Calculated properties

When a sheet of Ga2SeS is calculated with LDA, the electron affinity (EA) is 4.14 eV.
When the (010) face of Ca₂ScBiO₆ (No. 14) (d_slab = 8.6 Å) is calculated with MS1, the electron affinity (EA) is 4.42 eV.
We ran r2SCAN+rVV10 on a 2D sheet of germanium diiodide (No. 166) (1L) and found that its electron affinity (EA) is 3.60 eV.
We ran r²SCAN on the (100) face of Zn₆S₅Te (No. 5) (d_slab = 17.4 Å) and found that its electron affinity (EA) is 3.56 eV.
We ran vdW-DF2 on the (010) face of Ag₂GeS₂Te (No. 44) (d_slab = 5.9 Å) and found that its electron affinity (EA) is 5.02 eV.
When the (010) face of ordered Cd₀.₅Hg₀.₅S (No. 26) (d_slab = 7.2 Å) is calculated with PBEsol+D3(BJ), the electron affinity (EA) is 4.81 eV.
When the (010) face of IrSb₂ (No. 14) (d_slab = 13.1 Å) is calculated with SCAN+rVV10, the electron affinity (EA) is 4.82 eV.
We ran r2SCAN+D3(BJ) on a 2D sheet of ordered InSe₀.₇₅S₀.₂₅ (No. 10) (thickness of 2 layers) and found that its electron affinity (EA) is 4.39 eV.
When the (100) face of perovskite YRuO₃ (d_slab = 5.8 Å) is calculated with vdW-DF-C09 (remark: doubtful), the electron affinity (EA) is 4.31 eV.
When the (010) face of Mg₂Cd₂S₃Se (No. 8) (d_slab = 8.2 Å) is calculated with sX-LDA, the electron affinity (EA) is 3.91 eV.
We ran r²SCAN on the (11-20) surface of BaMnP2Se8 (P-3) (9.1 Å film) and found that its electron affinity (EA) is 5.30 eV.
We ran HLE17 on the (110) face of CsKPdH₂ (No. 107) (d_slab = 9.0 Å) and found that its electron affinity (EA) is 1.56 eV.
We ran LDA on a 2D sheet of PtS₂Cl₂ (No. 12) (1L) and found that its electron affinity (EA) is 6.26 eV.
When the (010) face of Hf₂N₂O (No. 11) (d_slab = 5.1 Å) is calculated with PBEsol, the electron affinity (EA) is 2.83 eV.
When the (010) surface of InSb2Se (P-1) (14.0 Å film) is calculated with PBEsol, the electron affinity (EA) is 4.06 eV.
When the (100) surface of Sr2ZnPAs (P21/m) (7.0 Å film) is calculated with PBEsol, the electron affinity (EA) is 2.76 eV.